Simulation summary

Ti2Cu2WRu3 [P4mm] by DFT-PBEsol → DOS within ~0.2 eV of EF 0.677 states/eV per atom, G_VRH 92.89 GPa, Young's modulus E in the Hill approximation 244.9 GPa, c11 294.5 GPa, c12 168.6 GPa, c13 191.8 GPa
rhombohedral Pt2 S1 Se1 Te2 [R3m] by PBEsol+SOC → DOS within ~0.2 eV of EF 0.523 states/eV per atom
Cu2Al3 [P-3m1], +0.8% uniaxial strain along [1-100] by DFT (r2SCAN) → DOS within ~0.2 eV of EF 0.219 states/eV per atom, energy relative to the unstrained structure 0.379 meV/atom, uniaxial stress (tension positive) 1.139 GPa
orthorhombic ordered Hf0.5Ti0.5N [Pmmn] by DFT (r2SCAN) → DOS within ~0.2 eV of EF 0.350 states/eV per atom
Zr3Pd2NiAl3 [P-62m], -0.5% uniaxial strain along [11-20] by DFT (r2SCAN) → DOS within ~0.2 eV of EF 0.413 states/eV per atom, energy relative to the unstrained structure 0.275 meV/atom, uniaxial stress (tension positive) -0.630 GPa
trigonal Al2 In1 [P-3m1], (0001) plane strained biaxially by -1% by WC → DOS within ~0.2 eV of EF 0.418 states/eV per atom, average Fermi velocity 12.90 10⁵ m/s, energy relative to the unstrained structure 1.092 meV/atom, ⟨σ∥⟩ (tension positive) -1.358 GPa
tetragonal B1 La2 Pd4 Pt2 [I4/mmm], (001) plane strained biaxially by +2% by OFR2 → DOS within ~0.2 eV of EF 0.491 states/eV per atom
TiZrCN [R3m] by MS-PBEl → DOS within ~0.2 eV of EF 0.290 states/eV per atom, average Fermi velocity 6.866 10⁵ m/s
trigonal Mo4 Ta2 W3 [P-3m1] by HISS → DOS within ~0.2 eV of EF 0.259 states/eV per atom
rhombohedral Pt [R-3m] by hybrid DFT (HSE06) → DOS within ~0.2 eV of EF 1.088 states/eV per atom, average Fermi velocity 5.818 10⁵ m/s
Mn2Ir [Fd-3m] by LDA (VWN) → DOS within ~0.2 eV of EF 1.441 states/eV per atom, spin polarisation near the Fermi level 38.45 %, maximum local spin moment 0.677 μB
Ba2CaAu [Pmmn], -1.6% biaxial strain in the (100) plane by DFT (LDA) → DOS within ~0.2 eV of EF 1.140 states/eV per atom
hexagonal Ag1 Ni1 S2 [P63/mmc] by DFT (r2SCAN) → DOS within ~0.2 eV of EF 0.654 states/eV per atom
V6C3P [R3] by vdW-DF-C09 → DOS within ~0.2 eV of EF 0.757 states/eV per atom
hexagonal Cr1 N1 V2 [P63/mmc] by optPBE-vdW → DOS within ~0.2 eV of EF 1.098 states/eV per atom
NbSnPtTe6 [R3] by hybrid DFT (HSE06) → DOS within ~0.2 eV of EF 0.372 states/eV per atom